Computed values

Task: estimate the PBEsol result for a neutral O interstitial in RbLiTe in P4/nmm (48-atom cell, from the pure elements).
Answer: energy of formation -1.2 eV

Task: estimate the r2SCAN+SOC result for a neutral antimony vacancy in tetragonal La$_6$SnSb in P4/mmm (32-atom cell, μ$_i$ = μ$_i$(pure element)) (remark: doubtful: it includes the strain energy of another functional's geometry).
Answer: energy of formation 4.4 eV

Q: What does vdW-DF2 give for CaIrP in I41md (remark: doubtful: it includes the strain energy of another functional's geometry)?
A: The ΔH$_f$ is -1.0 eV per atom.

Q: What does SG4 give for a slab model of the (100) surface of BaPdSn$_3$ (around 10 angstroms thick, outermost palladium swapped out for platinum) (remark: doubtful)?
A: The near-Fermi-level density of states (DOS, window half-width ≈ 0.2 eV) is 0.468 states/eV per atom.

Q: What does HISS give for the (110) surface of HfAlC2 in P4/mmm (13.5 Å film)?
A: The near-Fermi-level density of states (DOS, window half-width ≈ 0.2 eV) is 0.452 states/eV per atom.

Task: estimate the r2SCAN result for yttrium incorporated on the scandium sublattice in rock-salt ScS in Fm$\bar{3}$m (1 out of 27).
Answer: near-Fermi-level density of states (DOS, window half-width ≈ 0.4 eV) 0.506 states/eV per atom

Task: estimate the HSE06 result for a neutral germanium vacancy (site 4 of 4) in tetragonal SnSi$_2$Ge$_3$ in P$\bar{4}$m2 (24-atom cell, μ$_i$ = μ$_i$(pure element)) (remark: doubtful: it includes the strain energy of another functional's geometry).
Answer: energy of formation 1.7 eV

Q: What does PBEsol give for the (110) surface of Zn3In in Cmcm (9.7 Å film)?
A: The mean NN distance is 2.653 Å, the height difference between the highest and lowest nuclei in the film is 7.767 Å and the shortest interatomic contact is 2.502 Å.

Task: estimate the LDA result for a neutral Zr vacancy in ZrCrB in P4/nmm (24-atom cell) (remark: doubtful).
Answer: total spin moment per cell 0.000 μ_B

Task: estimate the PBEsol result for a neutral phosphorus vacancy (site 1 of 2) in triclinic In$_6$NP$_2$As$_3$ in P1 (24-atom cell, μ$_i$ = μ$_i$(pure element)).
Answer: energy of formation 1.6 eV

Task: estimate the HSE12s+SOC result for a (100)-oriented tetragonal WMoCr surface in P4/nmm (d$_{slab}$ = 9.1 Å) (remark: doubtful: it includes the strain energy of another functional's geometry).
Answer: γ$_{surf}$ 3.9 J/m2

Task: estimate the r2SCAN result for a (001)-oriented monoclinic Sr$_4$IrPd surface in C2/c (d$_{slab}$ = 12.8 Å).
Answer: mean NN distance 2.895 Å, height difference between the highest and lowest nuclei in the film 12.01 Å and shortest interatomic contact 2.516 Å

Task: estimate the r2SCAN result for orthorhombic Sc$_3$InZn$_2$N$_2$ in Amm2.
Answer: ΔH$_f$ -1.0 eV per atom

Task: estimate the r2SCAN result for the (101) surface of Cr3B2 in P4/mbm (8.9 Å film) (remark: doubtful: the cells may be in different spin or electronic states, so their differences needn't come from the stated change).
Answer: near-Fermi-level density of states (DOS, window half-width ≈ 0.2 eV) 0.775 states/eV per atom

Task: estimate the OFR2 result for tungsten incorporated on the chromium sublattice in orthorhombic CrFeIr$_2$ in Pmm2 (1 out of 8) (remark: doubtful).
Answer: near-Fermi-level density of states (DOS, window half-width ≈ 0.4 eV) 0.877 states/eV per atom, degree of spin polarisation around E$_F$ -12.89 %, total spin moment per cell 8.091 μ_B and largest local magnetic moment (spin contribution) 2.634 μ_B

Q: What does PET-OMat-S (machine-learned potential) give for iron incorporated on the palladium sublattice in tetragonal Sc$_2$Pd$_2$Ag in P4/mbm (1 out of 12)?
A: The substitution energy is 1.8 eV.

Task: estimate the PBEsol result for orthorhombic RuNiCu in Imm2.
Answer: mean atomic volume 12 A^3/atom

Q: What does PBEsol give for Au substituting for Ag (4-fold site) in LaAg2Al2 in Cmme (1 in 12)?
A: The substitution energy is -0.9 eV.

Task: estimate the r2SCAN+D3(BJ)-ATM result for a (10$\bar{1}$1)-oriented hexagonal CaMg$_6$Zn$_6$ surface in P6/mmm (d$_{slab}$ = 12.6 Å).
Answer: γ$_{surf}$ 1.1 J/m2

Task: estimate the SCAN result for sulfur incorporated on the arsenic sublattice in tetragonal B$_3$As$_2$Sb in I$\bar{4}$m2 (1 out of 10) (remark: doubtful: it includes the strain energy of another functional's geometry).
Answer: substitution energy 1.7 eV

Task: estimate the HSE06 result for sulfur incorporated on the selenium sublattice in rhombohedral ordered MgSe$_{0.5}$Te$_{0.5}$ in R3m (1 out of 16).
Answer: substitution energy -0.1 eV

Q: What does PBEsol give for a (101)-oriented tetragonal Zr$_5$Ti$_4$Ir$_4$ surface in I4/m (d$_{slab}$ = 11.9 Å)?
A: The near-Fermi-level density of states (DOS, window half-width ≈ 0.2 eV) is 1.169 states/eV per atom.

Q: What does r2SCAN give for magnesium incorporated on the germanium sublattice in trigonal NbGe$_2$ in P3$_2$12 (1 out of 18)?
A: The substitution energy is 0.4 eV.

Q: What does LDA give for a neutral O vacancy (site 2 of 2) in AgSbO3 in C2/m (30-atom cell, from the pure elements) (remark: doubtful: it includes the strain energy of another functional's geometry)?
A: The energy of formation is 3.1 eV.